First-principles data

At the r²SCAN level, Co4CuNiS8 (space group F-43m, no. 216) shows a mean Bader charge on copper atoms of 0.60 e, a mean Bader charge on nickel atoms of 0.62 e, a mean Bader charge on cobalt atoms of 0.78 e and a mean Bader charge on sulfur atoms of -0.54 e. At the r2SCAN+rVV10 level, CaI6Li2Sr (space group R3, no. 146) shows a mean Bader charge on lithium atoms of 0.91 e, a mean Bader charge on strontium atoms of 1.55 e, a mean Bader charge on calcium atoms of 1.53 e and a mean Bader charge on iodine atoms of -0.82 e. At the r²SCAN level, AlSc3 (space group P6_3/mmc, no. 194) shows a mean Bader charge on scandium atoms of 0.99 e and a mean Bader charge on aluminum atoms of -2.49 e. According to r²SCAN, Au2Ca8Rh3 (space group Cmmm, no. 65) has a mean Bader charge on calcium atoms of 1.26 e, a mean Bader charge on rhodium atoms of -2.05 e and a mean Bader charge on gold atoms of -1.96 e. According to r2SCAN+rVV10, Cl8GaIn5 (space group F-43m, no. 216) has a mean Bader charge on indium atoms of 0.79 e, a mean Bader charge on gallium atoms of 1.64 e and a mean Bader charge on chlorine atoms of -0.70 e. At the r²SCAN level, Al3InLa2 (space group Fmmm, no. 69) shows a mean Bader charge on lanthanum atoms of 1.41 e, a mean Bader charge on indium atoms of -1.74 e and a mean Bader charge on aluminum atoms of -0.36 e. According to r2SCAN+U, PbNiF6 (space group R-3) has a mean Bader charge on lead atoms of 2.53 e, a mean Bader charge on nickel atoms of 1.55 e and a mean Bader charge on fluorine atoms of -0.68 e. According to r²SCAN, AlCuIrMg (space group F-43m, no. 216) has a mean Bader charge on magnesium atoms of 1.61 e, a mean Bader charge on iridium atoms of -2.94 e, a mean Bader charge on copper atoms of -0.55 e and a mean Bader charge on aluminum atoms of 1.87 e.